Calculated properties

HSE06 on r²SCAN geometries run on single interstitial Cu atom in a-La₂Hf₂O₇, charge state 0, averaged over the lowest-energy site in each cell (remark: not checked against measurements; a learned potential made the glass; charge or spin leaves the guest in some cells) finished: dissolution energy with respect to a free Cu atom = -0.71 eV
rev-vdW-DF2 in Quantum ESPRESSO on VASP's geometries run on a parallel bilayer of H-MoTe2 in AbA BcB stacking, sites lettered from the bottom, anions in capitals (remark: not checked against measurements) finished: dipole potential step (upper vacuum relative to lower vacuum) = -57.1 mV
r²SCAN on HSE06 geometries run on InGaZnO4 (P2/m), Pt on Ga's site, Ga and Zn ordered in rows, charge 0, spin 1/2, about Cs symmetry finished: sum of Ga atomic spin populations = 0.00 electrons, sum of In atomic spin populations = 0.00 electrons, sum of O atomic spin populations = 0.38 electrons, sum of Pt atomic spin populations = 0.57 electrons, sum of Zn atomic spin populations = 0.04 electrons
B2GP-PLYP-D3(BJ)//ωB97X-D3(BJ) run on gas-phase dissociative ionization e⁻ + AlMe3(OMe2) → AlMe2(OMe2)⁺ + CH3 + 2 e⁻ (remark: not checked against measurements) finished: thermochemical threshold E_th(0 K) = 8.22 eV
RPBE//rev-vdW-DF2 run on reaction Mo((CH3)3CN)2(N(CH3)2)2(g) + 2/3 Si3H8(g) → MoSi2(s) + 2 CH3C(CH2)CH3(g) + 2 CH3NCH2(g) + 14/3 H2(g) + N2(g) (remark: this method missed its lab check, putting depositions too far uphill) finished: electronic energy change of the reaction, ΔE = 1.08 eV, Δ_rG at 200 °C, p_i = 1 bar for every gas = -4.84 eV, Δ_rG at 300 °C, p_i = 1 bar for every gas = -5.89 eV, Δ_rG at 400 °C, p_i = 1 bar for every gas = -6.95 eV
r2SCAN run on Ti₂N (P4₂/mnm), vacancy-assisted gold migration, replacing titanium, with a titanium-site vacancy as its partner finished: m_Au, lowest-energy state = 0.0 Bohr magnetons, ΔV_rel (ground state) = -1.1 Å^3, shortest Au-N distance in the lowest-energy state = 2.38 Å, shortest Au-Ti distance in the lowest-energy state = 2.70 Å
ωB97X-D3(BJ) run on gaseous InF2Br⁺, doublet, cation of: bromodifluoroindium finished: central atom–ligand distance d(In–F) = 1.873 Å, R_In–Br = 2.684 Å, min ∠Br-In-F = 100 deg, maximum bond angle θ(Br-In-F) = 101 deg, F–In–F interatomic angle = 159 deg
PBEsol on r²SCAN+rVV10 geometries run on a free-standing (101) film of 5 cation layers cut from tetragonal (P42/nmc) Hf0.5Zr0.5O2, indexed on a 3.6 × 3.6 × 5.2 Å cell, Hf and Zr in alternate planes, with 4 H2O taken up on each face per 45 Å² cell (remark: the same calculation in r2SCAN+rVV10 missed its lab check; it may have no barrier to the lower form; only metastable) finished: surface energy per unit area (mean of both faces, relative to the crystal and free H2O at 0 K) = -0.34 J m⁻², mean H₂O uptake energy per molecule, relative to the adsorbate-free film (negative if downhill) = -1.095 eV
ωB97X-D3(BJ) run on gaseous GeBr⁺, singlet, cation of: bromogermylidyne radical finished: ZPVE = 0.024 eV, harmonic vibrational frequency = 389 cm-1
r²SCAN+rVV10 run on Ir 3-mer on clean Ge(100) reconstructed p(2×2) with buckled dimers, lowest-energy structure found, surface reactions included (remark: may include a change of the surface itself; an atom lies within the surface; it reacts with the surface, and a lower structure may well be missing) finished: minimum Ir–Ir distance within the cluster = 2.81 Å, closest contact with a surface Ge atom = 2.32 Å, total Bader charge of the cluster = -2.33 e, net Hirshfeld spin moment of the cluster = 0.0 Bohr magnetons, metal–support adhesion energy of the whole cluster, with the free cluster held in its adsorbed shape (positive if bound) = 16.40 eV
r²SCAN+rVV10 run on (001)-oriented polar orthorhombic Hf₀.₅Zr₀.₅O₂ film (space group Pca2_1) between two short-circuited CoAl(110) electrodes, t_FE = 8 cation layers, ordered alloy, CoAl (CsCl type) strained to match the FE, single domain, abrupt electrode/FE interfaces, P = 0 for cubic fluorite (remark: not checked against measurements; the electrode is strained by up to 6.9%; sensitive to spin) finished: displacement field D in the middle of the film = 67.6 μC/cm²
HSE06 (relaxed in HSE06) run on one N atom replacing one O atom in amorphous In-Ga-Zn oxide (In:Ga:Zn atomic ratio 4:2:3), O site with d(O–Ga) = 1.85 Å and d(O–In) = 2.09, 2.14 Å in the defect-free cell (remark: a learned potential made the glass; not checked against measurements, and a related check on crystals missed; the RPA puts such levels lower in energy; one site in one model; includes a lasting rearrangement of the glass) finished: charge-state transition level (+/-) under the CBM = 0.79 eV
B2GP-PLYP-D3(BJ)//ωB97X-D3(BJ) run on the gas-phase dissociation GaHMeCl → GaHCl + CH3 (remark: not checked against measurements) finished: D_0 = 3.16 eV
r²SCAN+rVV10 run on m-phase ZrO₂ (P21/c) containing gadolinium at 12.5% and niobium at 12.5% of all cations, zero external stress, random alloy modelled by one Zr₂₄Gd₄Nb₄O₆₄ SQS finished: Born effective charge Z* of Gd (average) = 4.01 e, Born effective charge Z* of Zr (average) = 5.35 e, Born effective charge Z* of Nb (average) = 6.32 e, Born effective charge Z* of O (average) = -2.65 e
PBE0-D3(BJ)//ωB97X-D3(BJ) run on gas-phase H₂ activation by Ir(acac)(cod) leading to the oxidative addition product IrH₂(acac)(cod), acac: acetylacetonate, cod: 1,5-cyclooctadiene (remark: the same calculation in ωB97M-V missed its lab check on transition metals' reaction enthalpies) finished: enthalpy of reaction at 298 K = 0.2 kJ mol⁻¹
PBEsol + Boltzmann transport with a constant mean free path run on B19 MoRh (Pmma), r2SCAN-optimized geometry with lattice parameters b < a < c (remark: not checked against measurements; the lattice has imaginary phonons at 295 K in one or more functionals) finished: transverse orbital magnetoresistance Δρ/ρ at Bλ = 100 T nm (averaged over three axes) = 0.87 %, transverse orbital magnetoresistance Δρ/ρ at Bλ = 1000 T nm (averaged over three axes) = 21 %, longitudinal orbital magnetoresistance Δρ/ρ at Bℓ = 100 T nm, averaged over three axes = 0.27 %, longitudinal orbital magnetoresistance Δρ/ρ at Bℓ = 1000 T nm, averaged over three axes = 5.1 %
LDA on r²SCAN geometries run on ZnTe (F4̄3m), coherent (111) twin boundary, rotation twin, +3% strain along the plane normal (tension positive), mechanical work at that constant stress taken into account (remark: not checked against measurements) finished: fault energy per unit area = 8.2 mJ/m²
a mean-field microkinetic model on r²SCAN+rVV10//rev-vdW-DF2 (worse than guessing on published processes) run on Ir(EtCp)(COD)/HI/H₂ thermal ALD process for Ir on Ir(111), doses: 10 Pa for 2 s then 100 Pa for 10 s then 100 Pa for 10 s, with 5 s purges, cod: 1,5-cyclooctadiene (remark: this model missed its lab check; the model has no sink for the precursor's carbon, so any that stays limits growth; no growth of Ir; that may be false, as this functional puts deposition too far uphill) finished: net Ir atom uptake per ALD cycle at 100 °C = 0.00 atoms/nm², net Ir atom uptake per ALD cycle at 300 °C = 0.040 atoms/nm²
optB88-vdW//rev-vdW-DF2 run on CH₂OH* dissociation to HCHO* + H* on the HfN(100) surface exposing both Hf and N (remark: not checked against measurements; the program warned about an electronic state) finished: surface reaction energy ΔE, each adsorbate in its own cell = -1.00 eV
r²SCAN + T-matrix and Boltzmann transport run on rock-salt MgO, magnesium-site copper (Cu_Mg), 1×10²⁰ cm⁻³ of defects in the -1 charge state, neglecting phonon-carrier scattering (remark: this method missed its lab check on dopants that give free carriers; the defect's scattering is probably a little low) finished: lattice thermal conductivity κ_L at 200 K = 63.4 W/(m·K), lattice thermal conductivity κ_L at 400 K = 32.8 W/(m·K), lattice thermal conductivity κ_L at 600 K = 21.4 W/(m·K)
r²SCAN+rVV10 run on an adatom of Na on free-standing monolayer 1T-SnS2 (remark: depends on the cell's size; not checked against measurements) finished: binding energy of the free neutral atom to the sheet (positive if bound) = 2.50 eV
r²SCAN+rVV10//rev-vdW-DF2 run on SiHN(CH₃)₂* dissociation into N(CH₃)₂* and SiH* on the Ni/Si-terminated NiSi(111) surface (remark: not checked against measurements) finished: surface reaction energy ΔE, each adsorbate in its own cell = -0.43 eV
PBE0-D3(BJ) run on gas-phase reaction LaCp2I → LaCp2 + I (remark: not checked against measurements) finished: enthalpy of bond dissociation at 298 K = 387.1 kJ mol⁻¹, reaction entropy at 298 K and 1 bar = 106 J/(mol K)
harmonic transition-state theory on r²SCAN+rVV10//rev-vdW-DF2 run on reaction Ru(chd)(CO)2* → Ru(chd)(CO)* + CO* on Al-terminated RuAl(100), chd: 1,3-cyclohexadiene (remark: the same calculation in rev-vdW-DF2 missed its lab check on barriers) finished: log10(k_f/s⁻¹) at 200 °C = -6.0, log10(k_f/s⁻¹) at 300 °C = -2.7, log10(k_f/s⁻¹) at 400 °C = -0.4, log10 of the backward rate constant in site⁻¹ s⁻¹ at 300 °C and unit coverages = 1.2
CCSD(T)//ωB97X-D3(BJ) run on gas-phase dissociative electron attachment e⁻ + SbH2(iPr) → SbH(iPr)⁻ + H (remark: not checked against measurements) finished: thermochemical threshold E_th(0 K) = 1.57 eV
r²SCAN+rVV10//rev-vdW-DF2 run on CH₃CH(CH₃)CHC(CH₃)CH₃(ads) → CH₃C(CH₃)CHC(CH₃)CH₃(ads) + H(ads) on the Ru(0001) surface (remark: the same calculation in rev-vdW-DF2 missed its lab check) finished: reaction barrier measured from the adsorbed reactant = 0.20 eV, saddle-point energy with respect to the gaseous reactant = -1.55 eV
r²SCAN+rVV10 run on SiPh(OMe)3 adsorbed on amorphous SiO2 with 4.1 Si-CH3 per nm², molecularly adsorbed at 0.69 per nm² (remark: one small patch, and a learned potential made the glass) finished: shortest nonbonded distance from C of the adsorbed species to H of the substrate surface = 2.60 Å
ωB97M-V/C-PCM//B3LYP-D4 run on the aqueous cleavage of the Si-Si bond of SiH2F-SiH3 (a cluster model of silicon) by HF, 3 further explicit waters, etchant at 1 mol/L, associative path (remark: this method missed its lab check; the change with temperature is unreliable) finished: log10 of the Eyring rate constant per bond (s⁻¹) at 80 °C and 1 M etchant = -2.7
harmonic transition-state theory on rev-vdW-DF2 run on reaction Mo((CH3)3CN)2(N(CH3)2)(NH)* → Mo((CH3)3CN)2(N(CH3)2)N* + H* on Mo/N-terminated β-Mo2N(001) (remark: this method missed its lab check on barriers; the program warned about an electronic state) finished: log10(k_f/s⁻¹) at 200 °C = 1.5, log10(k_f/s⁻¹) at 300 °C = 3.5, log10(k_f/s⁻¹) at 400 °C = 5.0, log10 of the backward rate constant in site⁻¹ s⁻¹ at 300 °C and unit coverages = 3.2
DD-PBE0 on HSE06 geometries run on diamond cubic Si (Fd3̄m), complex of a substitutional zinc atom and a substitutional germanium atom (Zn_Si–Ge_Si), charge -1, spin 1/2, about Cs symmetry, nucleus: Si with 4 Si at 2.35 to 2.36 Å, 5.97 Å from the atom with the most spin (remark: sensitive to the k-mesh; the isotropic part lacks core polarization) finished: isotropic hyperfine constant a(²⁹Si) = -9.06 MHz, silicon-29 dipolar hyperfine coupling constant (A∥ − A_iso)/2 = -3.52 MHz
LC-ωPBE run on regular silicon–oxygen bond near the interface of amorphous SiO₂ deposited on amorphous InGaZnO₄ (model 2), 2.1 Å into the amorphous SiO2 from interface 1, total charge 0, reaction: Si-O + a free H atom → Si• + H-O (remark: one path at one site in one model; an end point may not be fully relaxed; the path dips below its end; not checked against measurements) finished: energy of the final state relative to the neutral site alone and a free H atom = 0.55 eV
ωB97X-D3(BJ) run on gaseous PMe2(OSiMe3)⁺, doublet, cation of: dimethyl(trimethylsiloxy)phosphine finished: central atom–ligand distance d(P–C) = 1.787 Å, R_P–O = 1.538 Å, C–P–C interatomic angle = 112 deg, min ∠C-P-O = 109 deg, maximum bond angle θ(C-P-O) = 112 deg